1. cubic dysprosium sesquioxide, substitutional Al impurity at the Dy site (Al_{Dy}), substitutional 8a site bonded to 6 O, mean bond length at the site 2.28 Å, atoms exchanged with the pure elemental phases: rev-vdW-DF2 with HSE06 band edges (remark: the guest's 4f shell is frozen; not checked against measurements) formation energy ΔEf with the Fermi level at the center of the bandgap 2.70 eV
2. t-hafnium(IV) oxide, substitutional Ba impurity at the Hf site (Ba_{Hf}), each chemical potential set to the energy per atom of the pure element: r2SCAN with HSE06 band edges (remark: not checked against measurements) formation energy ΔEf with the Fermi level at the center of the bandgap 5.10 eV, most stable charge state with the Fermi level at midgap -2 e
3. ordered AlSb0.75As0.25 in P-43m, substitutional Sn impurity at the Sb site (Sn_{Sb}), chemically ordered alloy, elemental reservoirs (Δμi = 0 for all species): hybrid DFT (HSE06) (remark: not checked against measurements) formation energy ΔEf with the Fermi level at the center of the bandgap 1.29 eV, most stable charge state with the Fermi level at midgap -1 e, defect formation energy at the valence band maximum (q = +1) 1.63 eV, defect formation energy at the valence band maximum (q = -1) 2.00 eV
4. galena (PbS) in Fm-3m, Sb on S's site, with the pure elements as reservoirs: rev-vdW-DF2 with HSE06 band edges (remark: not checked against measurements) formation energy ΔEf with the Fermi level at the center of the bandgap 1.92 eV, most stable charge state with the Fermi level at midgap -1 e
5. rhombohedral barium metatitanate in R3m, substitutional Pb impurity at the Ti site (Pb_{Ti}), each chemical potential set to the energy per atom of the pure element: r2SCAN with HSE06 band edges (remark: not checked against measurements) formation energy ΔEf with the Fermi level at the center of the bandgap 7.74 eV, most stable charge state with the Fermi level at midgap 0.00 e
6. ordered Mg0.75Cd0.25Te in P-43m, substitutional F impurity at the Te site (F_{Te}), chemically ordered alloy, elemental reservoirs (Δμi = 0 for all species): rev-vdW-DF2 with HSE06 band edges (remark: not checked against measurements) formation energy ΔEf with the Fermi level at the center of the bandgap -2.54 eV, most stable charge state with the Fermi level at midgap 1 e
7. orthorhombic Sb2Se3 in Pnma, Cl on Se's site, on the 4c site with 3 Sb neighbours at a mean 2.76 Å, with the pure elements as reservoirs: rev-vdW-DF2 with HSE06 band edges (remark: a lower state may be missing; not checked against measurements) formation energy ΔEf with the Fermi level at the center of the bandgap -0.92 eV, most stable charge state with the Fermi level at midgap 1 e
8. Al7BN8 in Cm, substitutional Cr impurity at the B site (Cr_{B}), chemically ordered alloy, elemental reservoirs (Δμi = 0 for all species): rev-vdW-DF2 with HSE06 band edges (remark: not checked against measurements) formation energy ΔEf with the Fermi level at the center of the bandgap 0.90 eV, most stable charge state with the Fermi level at midgap 1 e
9. ordered Mg0.5Zn0.5Se in P-4m2, substitutional Br impurity at the Se site (Br_{Se}), chemically ordered alloy, elemental reservoirs (Δμi = 0 for all species): hybrid DFT (HSE06) (remark: not checked against measurements) formation energy ΔEf with the Fermi level at the center of the bandgap 0.02 eV, most stable charge state with the Fermi level at midgap 1 e, defect formation energy at the valence band maximum (q = +1) -1.45 eV
10. ordered AlSb0.125As0.875 in F-43m, substitutional B impurity at the Al site (B_{Al}), ordered alloy, 16e site, 3 As + 1 Sb neighbours at a mean 2.49 Å, pure elements as reservoirs: hybrid DFT (HSE06) (remark: not checked against measurements) formation energy ΔEf with the Fermi level at the center of the bandgap 1.93 eV, most stable charge state with the Fermi level at midgap 0.00 e, defect formation energy at the valence band maximum (q = 0) 1.93 eV
11. cubic scandium sesquioxide in Ia-3, substitutional Ru impurity at the Sc site (Ru_{Sc}), substitutional 8a site bonded to 6 O, mean bond length at the site 2.12 Å, atoms exchanged with the pure elemental phases: hybrid DFT (HSE06) (remark: a hybrid suits this metal reservoir poorly; not checked against measurements) formation energy ΔEf with the Fermi level at the center of the bandgap 7.34 eV, most stable charge state with the Fermi level at midgap 0.00 e, defect formation energy at the valence band maximum (q = +2) 2.81 eV, defect formation energy at the valence band maximum (q = +1) 4.54 eV, defect formation energy at the valence band maximum (q = 0) 7.34 eV, defect formation energy at the valence band maximum (q = -1) 11.10 eV
12. 3R-indium(II) selenide, Ni interstitial (Ni_{i}), each chemical potential set to the energy per atom of the pure element: rev-vdW-DF2 with HSE06 band edges (remark: a lower state may be missing; not checked against measurements) formation energy ΔEf with the Fermi level at the center of the bandgap 1.05 eV, most stable charge state with the Fermi level at midgap 0.00 e
13. ceria (CeO2) in Fm-3m, Ca on Ce's site, with the pure elements as reservoirs: hybrid DFT (HSE06) (remark: a hybrid suits this metal reservoir poorly; not checked against measurements) formation energy ΔEf with the Fermi level at the center of the bandgap 5.57 eV, most stable charge state with the Fermi level at midgap -2 e, defect formation energy at the valence band maximum (q = +2) 4.91 eV, defect formation energy at the valence band maximum (q = +1) 5.29 eV, defect formation energy at the valence band maximum (q = -2) 9.20 eV
14. cubic zinc monosulfide, substitutional P impurity at the Zn site (P_{Zn}), each chemical potential set to the energy per atom of the pure element: hybrid DFT (HSE06) (remark: not checked against measurements) formation energy ΔEf with the Fermi level at the center of the bandgap 4.29 eV, most stable charge state with the Fermi level at midgap 1 e, defect formation energy at the valence band maximum (q = +3) 0.81 eV, defect formation energy at the valence band maximum (q = +1) 2.61 eV, defect formation energy at the valence band maximum (q = 0) 4.51 eV, defect formation energy at the valence band maximum (q = -1) 7.12 eV
15. BiSbTe3 in P2/m, Au interstitial (Au_{i}), chemically ordered alloy, elemental reservoirs (Δμi = 0 for all species): rev-vdW-DF2 with HSE06 band edges (remark: an unsure finite-size correction; a lower state may be missing; not checked against measurements) formation energy ΔEf with the Fermi level at the center of the bandgap 0.85 eV, most stable charge state with the Fermi level at midgap 1 e
16. lead(II) zirconate in Pbam, substitutional Se impurity at the O site (Se_{O}), on 4f with 2 zirconium neighbours averaging 2.05 Å, atoms exchanged with the pure elements: rev-vdW-DF2 with HSE06 band edges (remark: a lower state may be missing; not checked against measurements) formation energy ΔEf with the Fermi level at the center of the bandgap 4.15 eV, most stable charge state with the Fermi level at midgap 0.00 e